Computed values

PBEsol run on ZnGa₂S₄ (zinc thiogallate) in I4̄2m, No. 121 finished: calculated density = 3.910 g/cc, length of lattice vector a = 5.153 Å, unit cell dimension c = 10.65 Å [lab value: a = 5.297 Å (tetragonal, powder, XRD); ZnGa2S4 (defect chalcopyrite, I-4): density = 3.8 g/cm³ (structure assignment uncertain)]
PBEsol run on KAg₂PS₄ in I4̄2m, No. 121, at 2 GPa finished: average electron effective mass = 0.23 m_0